Simulation summary

InAuZrTe₃, slab model of the (010) surface, ~8 Å thick, indexed on the ordered crystal's axes, outermost In replaced by Hg by r2SCAN meta-GGA => vacuum work function 5.39 eV
PdGa (001) surface (No. 198), 9.8 Å thick film by N12 => vacuum work function 4.14 eV
LaScZn₂ (110) surface (No. 123), 9.7 Å thick film by v2-sregTM => vacuum work function 3.40 eV
PdNiSn, slab model of the (010) surface, ~9 Å thick, indexed on the ordered crystal's axes, outermost Pd replaced by Au by r2SCAN meta-GGA => vacuum work function 4.64 eV
Au2Sb (P63/mmc), (0001) surface, 8.6 Å film by DFT (PBEsol) => vacuum work function 4.80 eV
Ru₃Ir₂NiAl₂ (110) surface (No. 123), 9.6 Å thick film by MS1 => vacuum work function 4.99 eV
La₂Pd₄P₃ (100) surface (No. 119), 6.2 Å thick film by HSE06 hybrid DFT => vacuum work function 3.98 eV
TiNb2Ru6Al3 (Immm), (001) surface, 6.5 Å film by HSE06 hybrid DFT => vacuum work function 4.50 eV
Y₃Cu₂Zn₄ (001) surface (No. 12), 15.1 Å thick film by HSE06 hybrid DFT => vacuum work function 3.05 eV
aluminum sulfide, Zn_Al (6-fold site) in a sheet, 1 in every 8 substituted by DFT (PBEsol) (remark: doubtful) => vacuum work function 6.53 eV
NiAg₂Al₄ (100) surface (No. 107), 5.7 Å thick film by r2SCAN meta-GGA (remark: doubtful: the cells may differ in a second way, such as a distortion that only some of them made, so their differences needn't come from the stated change) => vacuum work function 4.29 eV
Sc₄AgCu₂Ga (101̄0) surface (No. 166), 6.7 Å thick film by N12 => vacuum work function 3.04 eV
ZrIr₆Al₅ (010) surface (No. 65), 6.3 Å thick film by SCAN+rVV10 => vacuum work function 5.21 eV
Ir2ZnAl (Fm-3m), (110) surface, 6.3 Å film by HISS+SOC => vacuum work function 4.89 eV
Ta₂AuAl (110) surface (No. 99), 10.1 Å thick film by DFT (PBEsol) => vacuum work function 4.53 eV
Y₂GeAs, slab model of the (010) surface, ~11 Å thick, indexed on the ordered crystal's axes, outermost Y replaced by Sc by DFT (PBEsol) => vacuum work function 4.46 eV
L12 PuPd₃ (111) surface, 4.7 Å thick film by DFT (PBEsol) => vacuum work function 4.04 eV
SnHgS₂ (100) surface (No. 2), 3.7 Å thick film by HISS => vacuum work function 5.94 eV
CoPd, slab model of the (101̄0) surface, slab thickness ca. 9 Å, Miller indices {211} in the underlying cubic lattice, Ir substitution at the outermost Pd positions by r2SCAN meta-GGA => vacuum work function 4.90 eV
V5Mo (Cmmm), (100) surface, 6.3 Å film by DFT (PBEsol) => vacuum work function 4.86 eV
Sc₄RhPd₂Ga (101̄0) surface (No. 166), 5.3 Å thick film by r2SCAN meta-GGA => vacuum work function 3.38 eV
beta′-TiCu₄ (100) surface, 11.6 Å thick film by HSE06 hybrid DFT => vacuum work function 4.40 eV
VIr₂Al₈ (001) surface (No. 71), 11.1 Å thick film by DFT-LDA => vacuum work function 4.58 eV
Hf₂Ni₂Au (100) surface (No. 127), 3.5 Å thick film by MS-PBEl => vacuum work function 3.86 eV